alpha-Al2O3, complex of lanthanum at the aluminum position and interstitial oxygen (La(Al)–O(i)), charge +2, spin 1, about C1 symmetry, nucleus: Al with 5 O at 1.78 to 2.02 Å, 2.26 Å from the atom with the most spin | r²SCAN on HSE06 geometries | quadrupole coupling eQVzz/h of ²⁷Al -8.42 MHz | net spin on the atom (in its Voronoi cell) -0.004 electrons
wurtzite AlN (P6_3mc), complex of zinc at the aluminum position and an aluminum-site vacancy (Zn(Al)–V(Al)), charge -1, spin 3/2, about Cs symmetry, nucleus: Al with 4 N at 1.83 to 1.90 Å, 3.86 Å from the atom with the most spin, mean of 2 alike | DD-PBE0 on HSE06 geometries | quadrupole coupling eQVzz/h of ²⁷Al -6.58 MHz | net spin on the atom (in its Voronoi cell) 0.003 electrons